DFT results

[transition-state theory on optB88-vdW//r²SCAN+rVV10] dried amorphous SiO2, with strained, exposed Si and 1.4 free OH per nm², SiH4 adsorbed, 1.45 nm² cell (remark: not checked against measurements; one patch of a glass that a learned potential made; the slab has a lower form): Arrhenius activation energy Ea,des for desorption of the intact molecule, T = 250 °C = 0.32 eV, log10 k_des (k_des in s⁻¹) for desorption of the intact molecule at 150 °C = 10.2, log10 k_des (k_des in s⁻¹) for desorption of the intact molecule at 250 °C = 10.9, log10 k_des (k_des in s⁻¹) for desorption of the intact molecule at 350 °C = 11.4, log10 k_des (k_des in s⁻¹) for desorption of the intact molecule at 450 °C = 11.7
[transition-state theory on r²SCAN+rVV10] bare Ru(0001), HfCl4 adsorbed on a full inhibitor layer of butylamine (bound by BuNH2 → C4H10N* + ½ H2; 2.5 per nm²), less one molecule per cell,, 1.57 nm² cell (remark: not checked against measurements; with estimated vibrations): Arrhenius activation energy Ea,des for desorption of the intact molecule, T = 250 °C = 2.97 eV, log10 of the desorption prefactor of the molecularly adsorbed species in s⁻¹ at 250 °C = 17.6, log10 k_des (k_des in s⁻¹) for desorption of the intact molecule at 150 °C = -17.8, log10 k_des (k_des in s⁻¹) for desorption of the intact molecule at 250 °C = -11.1, log10 k_des (k_des in s⁻¹) for desorption of the intact molecule at 350 °C = -6.5
[transition-state theory on rev-vdW-DF2//r²SCAN+rVV10] bare Mo(110), bis(acetylacetonato)dioxomolybdenum adsorbed on a full inhibitor layer of acetylacetone (enol) (bound by Hacac → C5H7O2* + ½ H2; 3.3 per nm²), less one molecule per cell,, 1.54 nm² cell (remark: not checked against measurements; the inhibitors move aside, over an unknown barrier; with estimated vibrations): Arrhenius activation energy Ea,des for desorption of the intact molecule, T = 250 °C = 2.25 eV, log10 k_des (k_des in s⁻¹) for desorption of the intact molecule at 150 °C = -4.7, log10 k_des (k_des in s⁻¹) for desorption of the intact molecule at 250 °C = 0.5, log10 k_des (k_des in s⁻¹) for desorption of the intact molecule at 350 °C = 4.0
[transition-state theory on optB88-vdW//r²SCAN+rVV10] a-Si3N4 with 4.3 NH2/nm² and 4.3 NH/nm², MoCl5 adsorbed on a full inhibitor layer of 1,2-ethanedithiol (bound by ethanedithiol + NH2* → C2H5S2* + NH3; 3.4 per nm²), 1.16 nm² cell (remark: not checked against measurements; one patch of a glass that a learned potential made; the reference layer relaxed to a lower form; the slab has a lower form; with estimated vibrations): Arrhenius activation energy Ea,des for desorption of the intact molecule, T = 400 °C = 1.12 eV, log10 k_des (k_des in s⁻¹) for desorption of the intact molecule at 250 °C = 6.9, log10 k_des (k_des in s⁻¹) for desorption of the intact molecule at 400 °C = 9.3, log10 k_des (k_des in s⁻¹) for desorption of the intact molecule at 550 °C = 10.8
[transition-state theory on optB88-vdW//r²SCAN+rVV10] a-HfO2 with an OH site density of 6.7 sites/nm², dichlorobis(cyclopentadienyl)hafnium adsorbed on a full inhibitor layer of butanethiol (bound by BuSH + OH* → C4H9S* + H2O; 3.3 per nm²), 1.19 nm² cell (remark: not checked against measurements; one patch of a glass that a learned potential made; with estimated vibrations): Arrhenius activation energy Ea,des for desorption of the intact molecule, T = 250 °C = 0.91 eV, log10 k_des (k_des in s⁻¹) for desorption of the intact molecule at 150 °C = 6.7, log10 k_des (k_des in s⁻¹) for desorption of the intact molecule at 250 °C = 8.8, log10 k_des (k_des in s⁻¹) for desorption of the intact molecule at 350 °C = 10.2
[transition-state theory on r²SCAN+rVV10] bare W(110) slab, tetrakis(dimethylamido)hafnium adsorbed on a full inhibitor layer of C6H6 (bound by C6H6 → C6H5* + ½ H2; 2.7 per nm²), less one molecule per cell,, 1.48 nm² cell (remark: not checked against measurements; with estimated vibrations): Arrhenius activation energy Ea,des for desorption of the intact molecule, T = 250 °C = 1.39 eV, log10 of the desorption prefactor of the molecularly adsorbed species in s⁻¹ at 250 °C = 23.7, log10 k_des (k_des in s⁻¹) for desorption of the intact molecule at 150 °C = 7.0, log10 k_des (k_des in s⁻¹) for desorption of the intact molecule at 250 °C = 10.2, log10 k_des (k_des in s⁻¹) for desorption of the intact molecule at 350 °C = 12.4
[transition-state theory on HSE06-D3(BJ)//r²SCAN+rVV10] a-Al2O3 with an OH site density of 7.2 sites/nm², MoCl5 adsorbed on a full inhibitor layer of butanoic acid (bound by nPrCOOH + OH* → C4H7O2* + H2O; 4.5 per nm²), less one molecule per cell,, 1.11 nm² cell (remark: not checked against measurements; one patch of a glass that a learned potential made; the reference layer relaxed to a lower form; the slab has a lower form; with estimated vibrations): Arrhenius activation energy Ea,des for desorption of the intact molecule, T = 400 °C = 1.47 eV, log10 k_des (k_des in s⁻¹) for desorption of the intact molecule at 250 °C = 3.0, log10 k_des (k_des in s⁻¹) for desorption of the intact molecule at 400 °C = 6.2, log10 k_des (k_des in s⁻¹) for desorption of the intact molecule at 550 °C = 8.1
[transition-state theory on rev-vdW-DF2//r²SCAN+rVV10] monoclinic ZrO2(-111), hydroxylated (4.5 bridging OH per nm²), MoO2Cl2 adsorbed on a full inhibitor layer of (dimethylamino)trimethylsilane (bound by SiMe3(NMe2) + H* → SiC3H9* + C2H7N; 3.0 per nm²), less one molecule per cell,, 1.33 nm² cell (remark: not checked against measurements; with estimated vibrations): Arrhenius activation energy Ea,des for desorption of the intact molecule, T = 400 °C = 1.60 eV, log10 k_des (k_des in s⁻¹) for desorption of the intact molecule at 250 °C = 3.2, log10 k_des (k_des in s⁻¹) for desorption of the intact molecule at 400 °C = 6.7, log10 k_des (k_des in s⁻¹) for desorption of the intact molecule at 550 °C = 8.9
[transition-state theory on optB88-vdW//r²SCAN+rVV10] bare Cu(111) slab, H2O adsorbed on a full inhibitor layer of 2,2,6,6-tetramethyl-3,5-heptanedione (enol) (bound by Hthd → C11H19O2* + ½ H2; 1.3 per nm²), 1.48 nm² cell (remark: r2SCAN+rVV10 missed its lab check on layers' densities and losses; includes a rearrangement of the surface): Arrhenius activation energy Ea,des for desorption of the intact molecule, T = 250 °C = 0.68 eV, log10 k_des (k_des in s⁻¹) for desorption of the intact molecule at 150 °C = 8.2, log10 k_des (k_des in s⁻¹) for desorption of the intact molecule at 250 °C = 9.7, log10 k_des (k_des in s⁻¹) for desorption of the intact molecule at 350 °C = 10.8, log10 k_des (k_des in s⁻¹) for desorption of the intact molecule at 450 °C = 11.5
[transition-state theory on optB88-vdW//r²SCAN+rVV10] a-TiO2 with an OH site density of 4.1 sites/nm², tetrakis(dimethylamido)hafnium adsorbed on a full inhibitor layer of butanethiol (bound by BuSH + OH* → C4H9S* + H2O; 2.7 per nm²), 1.46 nm² cell (remark: not checked against measurements; one patch of a glass that a learned potential made; with estimated vibrations): Arrhenius activation energy Ea,des for desorption of the intact molecule, T = 250 °C = 1.94 eV, log10 k_des (k_des in s⁻¹) for desorption of the intact molecule at 150 °C = -0.2, log10 k_des (k_des in s⁻¹) for desorption of the intact molecule at 250 °C = 4.2, log10 k_des (k_des in s⁻¹) for desorption of the intact molecule at 350 °C = 7.2
[transition-state theory on optB88-vdW//r²SCAN+rVV10] pristine TiN(100), RuO4 adsorbed on a full inhibitor layer of butylphosphonic acid (bound by BuPO3H2 → PC4H10O3* + ½ H2; 5.6 per nm²), less one molecule per cell,, 1.78 nm² cell (remark: not checked against measurements; its electronic state is in doubt; the adsorbed precursor is ionized, so this holds only at about one per cell; with estimated vibrations): Arrhenius activation energy Ea,des for desorption of the intact molecule, T = 250 °C = 1.25 eV, log10 k_des (k_des in s⁻¹) for desorption of the intact molecule at 150 °C = 0.5, log10 k_des (k_des in s⁻¹) for desorption of the intact molecule at 250 °C = 3.4, log10 k_des (k_des in s⁻¹) for desorption of the intact molecule at 350 °C = 5.3
[transition-state theory on rev-vdW-DF2//r²SCAN+rVV10] clean Si(100)-p(2×2) with buckled dimers, SiHCl3 adsorbed, 1.18 nm² cell (remark: this method missed its lab check on desorption): Arrhenius activation energy Ea,des for desorption of the intact molecule, T = 250 °C = 0.32 eV, log10 k_des (k_des in s⁻¹) for desorption of the intact molecule at 150 °C = 11.9, log10 k_des (k_des in s⁻¹) for desorption of the intact molecule at 250 °C = 12.7
[transition-state theory on rev-vdW-DF2//r²SCAN+rVV10] clean C54-TiSi2(001) surface, acetylacetone (enol) adsorbed, 1.57 nm² cell (remark: not checked against measurements; the slab has a lower form): Arrhenius activation energy Ea,des for desorption of the intact molecule, T = 250 °C = 2.22 eV, log10 k_des (k_des in s⁻¹) for desorption of the intact molecule at 150 °C = -7.6, log10 k_des (k_des in s⁻¹) for desorption of the intact molecule at 250 °C = -2.5, log10 k_des (k_des in s⁻¹) for desorption of the intact molecule at 350 °C = 0.9, log10 k_des (k_des in s⁻¹) for desorption of the intact molecule at 450 °C = 3.3